| compound | space group | system | method | remark | result |
|---|---|---|---|---|---|
| HI/TiSi(210) (Si termination, lattice parameters b < c < a) | - | - | detailed balance with unit sticking on r²SCAN+rVV10//rev-vdW-DF2 | the same calculation in rev-vdW-DF2 missed its lab check on binding energies | log10(k_des/s⁻¹) at 200 °C 8.1; log10(k_des/s⁻¹) at 300 °C 9.2; log10(k_des/s⁻¹) at 400 °C 10.0 |
| Si(111), with one Cl on each top Si atom, then modified (Cl replaced by F: 7.8 per nm²) | - | recoil ejection of SiF from the surface, kick along the outward normal to the group SiF as a whole, which has 3 Si-Si bonds to the surface and whose Si lies 1.61 Å below the highest atom, 1.15 nm² cell at 0 K | r²SCAN molecular dynamics | not checked against measurements | estimated residual outward kinetic energy of SiF after escape, for a recoil energy of 7.584 eV 0.35 eV; estimated residual outward kinetic energy of SiF after escape, for a recoil energy of 8.812 eV 1.76 eV |
| moly disilicide | I4/mmm | vacancy-assisted lithium migration, Si sublattice, paired with V_Si, rich limits at the elemental references or the onset of spontaneous vacancy formation, other compounds not considered | optB86b-vdW on r²SCAN geometries | the same calculation in r2SCAN missed its lab check; may not be converged with the cell's size; diffusion in real samples may be far faster | diffusion activation energy at the equilibrium vacancy concentration under Mo-rich conditions 2.51 eV; diffusion activation energy at the equilibrium vacancy concentration under Si-rich conditions 3.20 eV |
| 4H-SiC(0001) with bilayer-height steps and H termination away from the reaction site | - | reaction NH2* → NH* + H* (decomposition of an adsorbed fragment; the group's H moves to a surface C atom that is two bonds from its site) at two neighbouring atoms of a step's edge (C-NH2 and bare C), cell cross-section 2.62 nm² parallel to the surface | HSE06-D3(BJ)//r²SCAN+rVV10 | not checked against measurements; the reference surface relaxed to a lower form | ΔE_rxn -0.33 eV |
| HfZrO4 | Pc | N on O's site next to a vacancy of O, polar orthorhombic phase, Hf and Zr in alternate (001) planes, charge 0, spin 1/2, on the O site with 1 Hf and 2 Zr at a mean 2.11 Å and the O site with 2 Hf and 2 Zr at a mean 2.19 Å, about C1 symmetry, nucleus: Zr with 6 O at 2.10 to 2.22 Å, with the most spin | r²SCAN on HSE06 geometries | the isotropic part is numerically unsure by about 3 MHz; the isotropic part lacks core polarization; in a test radical the isotropic part was over 25% off the all-electron value | isotropic hyperfine parameter a for zirconium-91 -134 MHz |
| Cl on O's site in amorphous In-Ga-Zn oxide (In:Ga:Zn = 2:1:2) | - | at an O site originally bonded to Ga at 1.82 Å, In at 2.17 Å, In at 2.27 Å, In at 2.31 Å | HSE | a learned potential made the glass; not checked against measurements; one site in one model | (+/-) CTL below the CBM -1.05 eV |
| methylated a-SiO2 slab modeling SiOCH, bearing 2.8 Si-CH3 groups and 1.4 OH groups per nm² | - | reaction PhSH → SPh* + H* (by S-H scission, opening one of the surface's Si-O bonds; PhSH = benzenethiol), cell footprint 1.45 nm² | r²SCAN+rVV10 | one patch of a glass that a learned potential made; the slab may have a lower form | H–O bond length of the newly formed bond in the product 0.96 Å; S–Si bond length of the newly formed bond in the product 2.14 Å |
| Ge (Fd-3m) doped with 0.781 at.% substitutional Al (3.4×10²⁰ cm⁻³) | - | periodic charge-neutral doping, pristine r2SCAN lattice constants, SOC not included, using the L-valley conduction band edge | LAK on r²SCAN geometries | not checked against measurements | doped-to-undoped band velocity ratio at the Fermi surface, corrected for supercell band folding 0.99; fraction of spectral weight remaining in the unfolded band at the Fermi surface (FS) 97 %; aluminum admixture in the band at the Fermi energy 1.0 %; replaced-atom character of the undoped band at the Fermi surface 0.8 % |